{"compound": "V3SBr6Cl", "space_group": "Cm", "method": "r2SCAN+U+rVV10", "field gradient Vzz (S) [×10²¹ V/m²]": -1.18, "field gradient's asymmetry (S)": 0.98, "quadrupole coupling size (S) [MHz]": 1.97, "highest NQR line (S) [MHz]": 1.13, "field gradient Vzz (Cl) [×10²¹ V/m²]": -2.98, "field gradient's asymmetry (Cl)": 0.24}
{"compound": "Ba2MgGa3Sn4", "space_group": "P-4m2", "method": "DFT-r2SCAN", "plasma frequency [eV]": 4.60, "rms Fermi velocity [×10⁵ m/s]": 9.07, "resistivity times mean free path [×10⁻¹⁶ Ω m²]": 23.5, "lowest plasma frequency [eV]": 1.13, "highest plasma frequency [eV]": 5.58, "resistivity times mean free path along best axis [×10⁻¹⁶ Ω m²]": 16.4}
{"compound": "MnFeAl", "space_group": "P4/nmm", "method": "DFT-r2SCAN", "largest spin moment within a sphere [μB]": 3.55}
{"compound": "TiNb4Ge3", "space_group": "I4/mcm", "method": "DFT-r2SCAN", "elastic constant (C11) [GPa]": 339, "elastic constant (C12) [GPa]": 128, "elastic constant (C13) [GPa]": 103, "elastic constant (C33) [GPa]": 303, "elastic constant (C44) [GPa]": 70.7, "elastic constant (C66) [GPa]": 121}
{"compound": "Sr2Pt6Ge3", "space_group": "P-62m", "method": "DFT-r2SCAN", "permittivity at 633 nm (ε1)": 2.5, "permittivity at 633 nm (ε2)": 18}
{"compound": "C12H12I2N2Zn", "space_group": "C2/c", "method": "r2SCAN+rVV10", "calculated least direct gap with spin-orbit coupling [eV]": 2.39}
{"compound": "cubic perovskite CsCaBr3", "space_group": "Pm-3m", "method": "r2SCAN with spin–orbit coupling", "valence split off energy [eV]": 0.26, "valence spin splitting [meV]": 0.00, "valence spin splitting coefficient α [eV Å]": 0.00, "conduction spin splitting [meV]": 0.00, "conduction spin splitting coefficient α [eV Å]": 0.00}
{"compound": "Sr2PdPt4Ga3", "space_group": "P-4m2", "method": "DFT-r2SCAN", "plasma frequency [eV]": 3.25, "rms Fermi velocity [×10⁵ m/s]": 4.39, "resistivity times mean free path [×10⁻¹⁶ Ω m²]": 21.3, "lowest plasma frequency [eV]": 3.11, "highest plasma frequency [eV]": 3.31, "resistivity times mean free path along best axis [×10⁻¹⁶ Ω m²]": 20.4}
{"compound": "C14H18N4O12Zn", "space_group": "P-1", "method": "r2SCAN with spin–orbit coupling", "valence spin splitting [meV]": 0.00, "valence spin splitting coefficient α [eV Å]": 0.00, "conduction spin splitting [meV]": 0.00, "conduction spin splitting coefficient α [eV Å]": 0.00}
{"compound": "Sr2AgZn3", "space_group": "Cm", "method": "DFT-r2SCAN", "wavelength (dip in reflectance) [nm]": 700, "reflectance (dip in reflectance) [%]": 60}
{"compound": "YPd2In", "space_group": "Fm-3m", "method": "DFT-r2SCAN", "mean Bader charge (Y) [e]": 1.74, "mean Bader charge (Pd) [e]": -0.98, "mean Bader charge (In) [e]": 0.22}
{"compound": "Sr2MnIrO6", "space_group": "I4/m", "method": "r2SCAN+U", "states at the Fermi level per eV per atom of its element (Sr 4d)": 0.062, "states at the Fermi level per eV per atom of its element (Mn 3d)": 0.083, "states at the Fermi level per eV per atom of its element (Ir 5d)": 2.14, "states at the Fermi level per eV per atom of its element (O 2p)": 0.28}